Calculated properties

Within DFT (r2SCAN), PbClF (space group Pnma) is found to have a VB1–VB2 splitting of 0.00 eV.